DFT results

4H-carborundum, defect pair of a chlorine dopant on a carbon site and an oxygen interstitial defect, 4H polytype, charge 0, spin 1/2, on the quasi-cubic site of C, about Cs symmetry, nucleus: Si with 3 C at 1.85 Å, 1 Cl at 2.21 Å and 2 Si at 2.59 Å, with the most spin / hybrid DFT (HSE06) / net spin on the atom (in its Voronoi cell): 0.337 electrons / net s spin on the atom (in its PAW sphere): 0.021 electrons / net p spin on the atom (in its PAW sphere): 0.133 electrons / net d spin on the atom (in its PAW sphere): 0.018 electrons